| Formula | Space group | Case | Theory | Remark | Result |
|---|---|---|---|---|---|
| antiferrodistortive SrTiO3 | - | Ag_Ti center, charge -1, spin 1, about C1 symmetry, nucleus: Ti with 6 O at 1.88 to 2.04 Å, 3.94 Å from the atom with the most spin | HSE06 | some of the distortion may be the host's own | Voronoi atomic spin population ρ 0.018 electrons; s-projected spin magnetization within the atom's PAW sphere 0.003 electrons; integrated p spin density inside the atomic PAW sphere 0.008 electrons; d contribution to the site's PAW-sphere spin magnetisation 0.016 electrons |
| zinc blende ZnS(110), unpassivated | - | etch step HF(g) → F (on 1 Zn) + H (on 1 S), with the surface's Zn-S parted (HF splitting its H-F bond, starting over Zn and S), 1.22 nm² slab cell | transition-state theory on HSE06-D3(BJ)//r2SCAN+rVV10 | not checked against measurements | log10 of the rate per vacant site in s⁻¹ for barrier crossing from the gas phase, 1 Torr and 25 °C -3.6; log10 of the rate per vacant site in s⁻¹ for barrier crossing from the gas phase, 1 Torr and 250 °C -0.9; log10 of the rate per vacant site in s⁻¹ for barrier crossing from the gas phase, 1 Torr and 600 °C 0.7; log10 of the first-order rate constant in s⁻¹ for reaction of the adsorbed reactant at 25 °C -2.7; log10 of the first-order rate constant in s⁻¹ for reaction of the adsorbed reactant at 250 °C 3.9; log10 of the first-order rate constant in s⁻¹ for reaction of the adsorbed reactant at 600 °C 7.4 |
| α-cristobalite SiO2(101) with 4.9 Si-CH3 per 100 Å² | - | etch step (*O)3Si(CH3) + HF(g) + HF(g) → (*O)3SiF + CH4(g) + HF(g) (HF replacing CH3, with a second HF as the proton's relay), A_cell = 1.63 nm² | rev-vdW-DF2//r2SCAN+rVV10 | not checked against measurements | co-adsorption energy of the two reactant molecules (negative if bound) -0.90 eV; energy of reaction for infinitely separated reactants and products -1.52 eV; reaction energy from separated reactants to adsorbed products -1.89 eV; ΔE_des for removal of both gas-phase products 0.38 eV |
| a-InGaZnO (In:Ga:Zn = 4:2:3) | - | O atom (bonded to 1 In and 2 Ga; to 3 In and 1 Ga without the defect; 2.78 Å from the defect) at an O vacancy with one H 2.8 Å away (charge -1; as H on metal; the missing O was bonded to 3 In; the metals nearest to the vacant site are In at 1.9 Å, In at 2.0 Å, In at 2.5 Å, In at 3.1 Å and In at 3.2 Å) | HSE06 on r2SCAN geometries | such values missed their lab check; a learned potential made the glass; metals trap two of the electrons, and in HSE06 such forms are almost never as stable as charge +1 | ¹⁷O QCC (C_Q) 3.01 MHz |
| reaction Ir(EtCp)(chd)* + O* → Ir(cyclo[C(CHCH3)CHCHCHCH])(chd)* + OH* on Ir(111) precovered with 7.4 O per nm² | - | 1.61 nm² cell, chd: 1,3-cyclohexadiene | harmonic transition-state theory on RPBE//rev-vdW-DF2 | includes a transfer of charge that depends on the cell, and is probably overstated; an adsorbed state may be short-lived; may be too fast, as any rise to the separated fragments isn't counted | log10 k_fwd (s⁻¹ per site, unit coverages) at 200 °C 5.0; log10 k_fwd (s⁻¹ per site, unit coverages) at 300 °C 6.4; log10 k_fwd (s⁻¹ per site, unit coverages) at 400 °C 7.4 |
| EtSH adsorbed on bare amorphous Al2O3 | - | coverage 0.90 per nm², intact | r2SCAN+rVV10 | not checked against measurements; one small patch, and a learned potential made the glass; at best metastable, as a reacted form is lower in r2SCAN+rVV10 | adsorbate binding energy Eb (more negative = stronger binding) -1.22 eV |
| bare Rh(111) | - | band of the Rh-O stretch of O bonded to Mo and Rh (2 modes per cell) at the reacting site before the step MoO2Cl* → MoO2* + Cl* (earlier: MoO2Cl2 dissociates at its bond to Cl), 1.0 nm² cell | r2SCAN+rVV10 | not checked against measurements | integrated IR absorption intensity per cell, polarised along the surface normal 2.4 km/mol |
| bare AlN(10-10) | - | ordered monolayer of the carboxylic acid C13H10O2 (R-COOH → RCOO* + H*, R = biphenyl-4-yl, H* on a surface anion), 4.32 molecules per nm², 2 per cell | rev-vdW-DF2 | - | average number of bonds formed with the substrate 1.5 per molecule; mean d(O_mol–Al_surf) 1.84 angstrom |
| amorphous In-Ga-Zn oxide (In:Ga:Zn = 2:1:3) | - | Zn atom (with a share of the trapped electrons; neighbours O at 1.95, 2.02 and 2.03 Å; nearest metal Ga at 2.53 Å; 1.72 Å from the defect) at an O vacancy (charge 0; the missing O was bonded to 1 Ga and 3 Zn; nearest metals Ga at 1.6 Å, Zn at 1.7 Å, Zn at 1.9 Å, Zn at 2.4 Å and Zn at 3.4 Å) | HSE06 on r2SCAN geometries | such values missed their lab check; a learned potential made the glass; the sign means little, as η is near 1 | ⁶⁷Zn NQCC (C_Q) -9.5 MHz; asymmetry parameter of the nuclear quadrupole interaction 1 |
| Si0.5Ge0.5(100)-(2×1), with one Cl on each dimer atom | - | C atom (in C2H5Zn; bonded to 2 H, C and Zn) of reacted ZnEt2 (split into C2H5ClZn (with Cl from the slab, on Cl) and C2H5 (on Ge)), coverage 0.82 per nm² | r2SCAN+rVV10 | one random arrangement of the alloy; other products may be lower | carbon–hydrogen bond length 1.09 angstrom; d(C–C) 1.53 angstrom; carbon–zinc bond length 1.93 angstrom; height above the topmost non-hydrogen atom of the adsorbate-free surface 2.8 angstrom |
| amorphous In-Zn oxide (In:Zn = 1:1) | - | O atom (bonded to 2 In and 2 Zn; 3.06 Å from the defect) at an O vacancy holding two H (charge +2; as one H on metal and a hydroxyl; the missing O was bonded to 3 In and 1 Zn; nearest metals Zn at 1.8 Å, In at 2.2 Å, In at 2.3 Å, In at 2.8 Å and In at 3.0 Å) | r²SCAN | such values missed their lab check; a learned potential made the glass | ¹⁷O QCC (C_Q) 3.31 MHz; asymmetry parameter of the nuclear quadrupole interaction 0.89 |
| C | Fd-3m | Cd on C's site, net spin 1 μB at charge -1 and 0 μB at charge -2 | HISS | - | generalized coordinate change ΔQ, charge states -1/-2 0.51 amu^½ Å; max. atomic displacement, -1/-2 0.03 angstrom |
| the reaction Si2Cl6* → 2 SiCl3* on Si-terminated NbSi2(10-12) precovered with 13.7 Si per nm² | - | 1.53 nm² cell | r2SCAN+rVV10//rev-vdW-DF2 | the same calculation in rev-vdW-DF2 missed its lab check on clean surfaces' barriers; the layer has a lower arrangement that the search missed; DFT didn't follow the whole path | barrier height from the adsorbed reactant to the transition state 0.81 eV; transition-state energy referenced to the vapour-phase reactant 0.21 eV |
| wurtzite GaN(0001) thin-film capacitor with its top and bottom V(110) electrodes shorted together | - | 8 cation planes thick, bcc V strained to fit the film, single domain, at the interface that the polarization points toward | r2SCAN+rVV10 | not checked against measurements; an interface reacted; the film reconstructed here | interfacial separation (outermost film cations to first electrode plane) 2.33 angstrom; buckling of the first electrode layer 0.50 angstrom; net Bader charge on the half of the electrode adjacent to the interface 8.74 e/nm²; average Bader charge of the film's outermost N atoms -1.58 e; max. height of film N above the film's terminating cation layer 2.36 angstrom |
| cubic CoSi2 | Fm-3m | Ar_i migration, at the energy minimum Ar displaces one Co atom and sits on its lattice site | r2SCAN + harmonic transition-state theory | not checked against measurements; the small cell strains the saddle, raising its energy; one saddle of the network is mostly a move of host atoms, with an assumed prefactor; an unconverged hop may be higher; a lower path may have been missed | common logarithm of the diffusion constant in m² s⁻¹ at 100 °C -48.0; common logarithm of the diffusion constant in m² s⁻¹ at 400 °C -29.4; common logarithm of the diffusion constant in m² s⁻¹ at 800 °C -20.9; effective activation energy of diffusivity, −kB d(ln D)/d(1/T), at 400 °C 3.08 eV; log₁₀ of the diffusivity prefactor in m²/s at 400 °C -6.4 |
| wurtzite Zn0.67Mg0.33O with La on 4.17% of the cation sites and compensating vacancies on 2.08% of the cation sites | - | stress-free, one quasi-random Zn29Mg16La2O48 cell | PBEsol | not checked against measurements | a-axis lattice parameter 3.291 angstrom; unit-cell dimension along the c axis 5.138 angstrom |
| aqueous [Ag(C5H7O2)(OH)]⁻ | - | linear, singlet, ligand bound by 1 C; ligand, in any protonation state: acetylacetonate | ωB97M-V/SMD//B3LYP-D4 with no outer waters | - | IAO charge on Ag 0.66 e; intrinsic atomic orbital charge on the acetylacetonate ligand -0.85 e; net IAO charge on coordinated hydroxide -0.81 e; net atomic charge of the most positive H from IAO population analysis 0.363 e |
| wurtzite GaN | - | Cd_Ga-Sn_Ga associate, charge +1, spin 1/2, about Cs symmetry, nucleus: Ga with 4 N at 1.92 to 1.98 Å, 5.2 Å from the atom with the most spin, mean of 2 alike | r2SCAN on HSE06 geometries | - | ⁶⁹Ga quadrupole coupling constant 12.5 MHz; Voronoi atomic spin population ρ 0.002 electrons |
| amorphous GaZnO_x (Ga/Zn = 5/1) | - | O atom (bonded to 2 Ga and 1 Zn; 3.49 Å from the defect) at interstitial H (charge -1; as a hydroxyl; nearest metals Zn at 2.5 Å, Ga at 2.5 Å, Ga at 2.6 Å, Ga at 2.6 Å and Ga at 2.8 Å) | HSE06 on r2SCAN geometries | such values missed their lab check; a learned potential made the glass; metals trap two of the electrons; the sign means little, as η is near 1 | ¹⁷O QCC (C_Q) 5.10 MHz |
| β-Si3N4 | P63/m | Mg_Si-Ti_Si associate, charge -1, spin 1/2, about C1 symmetry, nucleus: N with 3 Si at 1.73 to 1.77 Å, 2.85 Å from the atom with the most spin | PBEsol on HSE06 geometries | - | a_iso(¹⁴N) 3.72 MHz; ¹⁴N anisotropic hyperfine constant b (A∥ = a + 2b) 4.87 MHz; ¹⁴N nuclear quadrupole coupling constant -1.36 MHz; Voronoi atomic spin population ρ 0.092 electrons |
| interstitial H near the pseudomorphic Al0.5Ga0.5N/GaN(0001) interface | - | 5.1 Å into the GaN from interface 2, the N face, (000-1), of GaN against Al0.5Ga0.5N, bonded to 1 N at charge +1, bonded to 3 Ga at charge -1, Fermi level at the VBM of GaN, against H2 molecules | HSE06 | one site in one model; its depth differs with its charge; not checked against measurements | E^f (q = +1) -0.82 eV |
| dimerized Si(100) slab (2×1 reconstruction, one terminal H per dimer atom) | - | gain peak (mostly the Si-H stretch of SiH bonded to three Si) in the infrared difference spectrum (after less before, reacting groups only, field normal to the surface, 20 cm-1 line width) of the step Si-H* + Hf(OMe)4 → Si-Hf(OMe)3* + MeOH, 1.2 nm² per periodic cell | r2SCAN+rVV10 | the product may have lower forms | harmonic normal-mode frequency 2134 cm^-1 |
| surface reaction HCOOH(ads) + Cl(ads) → HCOO(ads) + HCl(ads) on Mo(321) bearing 7.2 preadsorbed Cl per nm² | - | slab cell with a surface area of 1.11 nm² | harmonic transition-state theory on optB88-vdW//rev-vdW-DF2 | the same calculation in rev-vdW-DF2 missed its lab check on clean surfaces' barriers; the layer rearranges into a higher form than its reference, and a lower one may exist; the barrier may be too high, as the path starts above the reactants' lowest state | log10 k_fwd (s⁻¹ per site, unit coverages) at 200 °C -4.0; log10 k_fwd (s⁻¹ per site, unit coverages) at 300 °C -0.9; log10 k_fwd (s⁻¹ per site, unit coverages) at 400 °C 1.3 |
| amorphous InGaO_x (In/Ga = 1/5) | - | 12 O atoms (those within 4 Å of the defect) at interstitial H (charge -1; as H on metal; nearest metals Ga at 1.6 Å, Ga at 1.7 Å, Ga at 2.7 Å, Ga at 3.1 Å and Ga at 3.1 Å) | r²SCAN | not checked against measurements; a learned potential made the glass; usually not the lowest form at this charge; without the cell's charged background, about 0.2 eV higher per unit of positive charge | initial-state contribution to the mean oxygen 1s binding-energy shift from the same atoms in the absence of the defect -0.26 eV |
| reaction TiCpCl* → Ti(Cp)* + Cl* on Si/Ti-terminated C54-TiSi2(131) (axes a < b < c) | - | - | optB88-vdW//rev-vdW-DF2 | this method puts whole depositions too far uphill | ΔrE for separately adsorbed species 0.76 eV |
| fluorinated β-Ga2O3(010), with 2.9 terminal F and 8.7 bridging F per nm² | - | etch step HCl(g) → Cl (on 1 Ga) + H (on 1 O) (HCl splitting its H-Cl bond, starting over Ga and O), 1.37 nm² cell | transition-state theory on rev-vdW-DF2//r2SCAN+rVV10 | not checked against measurements; the surface is metastable, as it has a lower form | base-10 logarithm of the reaction rate in s⁻¹ per unoccupied site, starting from the gaseous reactant at 1 Torr and 25 °C 4.8; base-10 logarithm of the reaction rate in s⁻¹ per unoccupied site, starting from the gaseous reactant at 1 Torr and 250 °C 3.7; base-10 logarithm of the reaction rate in s⁻¹ per unoccupied site, starting from the gaseous reactant at 1 Torr and 600 °C 3.3; base-10 logarithm of the first-order rate constant in s⁻¹ for reaction of the adsorbed reactant at 25 °C 5.4; base-10 logarithm of the first-order rate constant in s⁻¹ for reaction of the adsorbed reactant at 250 °C 8.5; base-10 logarithm of the first-order rate constant in s⁻¹ for reaction of the adsorbed reactant at 600 °C 10.2 |
| the gas-phase dissociative electron attachment e⁻ + Mg(OH)(Me-amd) → Mg(OH) + Me-amd⁻ | - | Me-amd: N,N'-dimethylacetamidinato | B2GP-PLYP-D3(BJ)//ωB97X-D3(BJ) | not checked against measurements | Eth (thermochemical, 0 K) 2.65 eV |
| amorphous GaZnO_x (Ga/Zn = 1/5) | - | O atom (bonded to 4 Zn; 3.86 Å from the defect) at an O vacancy (charge 0; the missing O was bonded to 4 Zn; nearest metals Zn at 1.5 Å, Zn at 1.8 Å, Zn at 1.9 Å, Zn at 2.5 Å and Zn at 3.3 Å) | r²SCAN | such values missed their lab check; a learned potential made the glass | ¹⁷O QCC (C_Q) 2.23 MHz; asymmetry parameter of the nuclear quadrupole interaction 0.89 |
| tetragonal Os2Al3 | I4/mmm | isolated [100] nanowire with a diameter of 0.47 nm, made, Al2Os2 per period, 4 atoms in total | r²SCAN | not checked against measurements; the relaxation wasn't fully converged; magnetic here, unlike the bulk, perhaps spuriously | per-atom excess energy E_exc vs. bulk (0 K, extra atoms vs. Os metal) 2.207 eV/atom; excess energy normalised by nominal surface area (T = 0 K, extra atoms referred to osmium metal) 3.06 J m-2 |
| Si-Si bond cleavage in SiH2(SiH3)-SiH3 (a cluster model of silicon) by OH⁻ in aqueous solution | - | explicit solvation by 6 further H2O, 1 mol dm⁻³ etchant, by an associative mechanism | ωB97M-V/SMD//B3LYP-D4 | this method missed its lab check | ΔG of the reactant complex vs. separated reactants (25 °C) 29.0 kJ mol⁻¹; relative Gibbs energy of TS1 (Si-O formation, 25 °C, separated reactants taken as zero) 46.8 kJ mol⁻¹; G(first intermediate, adduct) − G(separated reactants) at 25 °C 32.8 kJ mol⁻¹; Gibbs free energy of TS2 (Si–Si bond cleavage) relative to the separated reactants at 25 °C 55.4 kJ mol⁻¹; G_rel of intermediate 2 after bond scission and attachment of a new group to the center (25 °C, reference: separated reactants) 36.4 kJ mol⁻¹; TS3 free energy referenced to the free reactants (H transfer, 25 °C) 37.0 kJ mol⁻¹ |
| zinc blende GaN with Be on 8.33% of the cation sites and Ge on 8.33% of the cation sites | - | stress-free, one quasi-random Ga40Be4Ge4N48 cell | PBEsol | not checked against measurements | ΔE vs. wurtzite (B4) -7.1 meV per formula unit |
| SiH3Cl adsorbed on Ni-terminated δ-Ni2Si(100) (axes b < a < c) precovered with 5.7 CO per nm² | - | 1.05 nm² cell | optB88-vdW//rev-vdW-DF2 | the same calculation in rev-vdW-DF2 missed its lab check on clean surfaces; the layer rearranges into a higher form than its reference, and a lower one may exist; it may split as it lands | adsorption energy ΔE_ads (exothermic negative) -1.33 eV; E_ads − E_ads(clean surface), positive if weaker 0.37 eV |